Compound  Space group  Theory  Remark  Enthalpy of formation [eV atom⁻¹]  measured
AgTlGeBr6  #149  r²SCAN  -  -0.70  -
BaRh2GaAs  #107  PBEsol  -  -0.78  -
Pb3GeSi10  #160  PBEsol  -  0.27  -
ZrRhNiCu  Pmmm  LDA  -  -0.52  -
Ca3CdRu2Zn6  #160  PET-OMAD-S (machine-learned potential)  -  -0.22  -
ordered LiCd0.5Zn0.5P  #160  HSE06  doubtful: it includes the strain energy of another functional's geometry  -0.57  -
MgGeO3  #11  rVV10  -  -2.25  MgGeO3 (phase not stated): formation enthalpy = -1208.3 kJ/mol (298 K)
SrAg  #166  r²SCAN  -  -0.22  -